DFT results

Ca3Li2P4Zn2 in P-3m1 was studied in HSE06, where its lowest optical phonon at the zone centre (negative if imaginary) equals 71.72 cm⁻¹.